[HSE] alpha-Al₂O₃ (R-3c, no. 167), F-vacancy pair (F_O–V_Al), charge -1, spin 1/2, about C1 symmetry, nucleus: O with 4 Al at 1.86 to 2.08 Å, 2.3 Å from the atom with the most spin: net p-electron spin within the atom's projector augmented-wave sphere = 0.110 electrons
[LAK + Landauer transport] fcc-Cu(111)/hcp-Ru(0001)/fcc-Cu(111) with a 4-atomic-layer Ru film, films in order from the bottom, supercell of 13/12/13 surface cells, strained ≤ 1.8% to match, close-packed rows of each film at 16° then 16° to those of the film below, no misorientation between the two leads (remark: the same calculation in r2SCAN missed its lab check on sharp joins of pure metals; an idealized interface): RA product = 1.06 fΩ m², mean electron reflection probability = 54.1 %, Landauer conductance per unit area = 0.5107 ×10¹⁵ S/m²
[r2SCAN+rVV10] clean Si(001)-2×1, with its top layer of Sb, neutral In atom on Si's site, 2.36 nm² cell: average In–host bond length for In in the second atomic layer = 2.70 angstrom, mean length of the In atom's bonds to the host (in the third atomic layer (between the dimer rows)) = 2.57 Å, mean length of the In atom's bonds to the host (in the fourth atomic layer (between the dimer rows)) = 2.56 Å, mean length of the In atom's bonds to the host (in the fourth atomic layer (under a dimer row)) = 2.52 Å, d_avg of the In–host bonds with In in atomic layer 6 = 2.54 angstrom, mean length of the In atom's bonds to the host (in the ninth atomic layer) = 2.53 Å
[r²SCAN] Ir (Fm-3m), interstitial H, another low site, H next to 4 Ir, 1.67 Å from the nearest ideal Ir site: partial charge on hydrogen from Bader analysis = -0.16 e, hydrogen atomic volume V from Bader partitioning = 2.2 Å³